Calculated properties

Compound, Symmetry, System, Theory, Remark, Surface formation energy [J/m²]
NbMo, Fd-3m, "(311) surface, 7.7 Å film", optPBE-vdW, doubtful: it includes the strain energy of another functional's geometry, 2.99
Fe4Pt2Pd3, No. 12, "(100) facet, film thickness 16.0 Å", PBEsol, -, 2.34
Ge5SSe3Te, No. 160, "(11-20) facet, film thickness 7.9 Å", PBEsol, -, 0.29
Fe5Pd7, No. 12, "(100) facet, film thickness 6.6 Å", PBEsol, -, 2.35
Li2IrSi3, No. 194, "(10-10) facet, film thickness 12.9 Å", vdW-DF2, doubtful: it includes the strain energy of another functional's geometry, 0.74
TiMnFeCo, No. 216, "(110) facet, film thickness 4.0 Å", PBEsol, doubtful, 2.50
CaLaS2, No. 123, "(110) facet, film thickness 14.3 Å", PBEsol, -, 0.61
RbCuFCl2, No. 140, "(100) facet, film thickness 3.6 Å", LDA, doubtful: it includes the strain energy of another functional's geometry, 0.32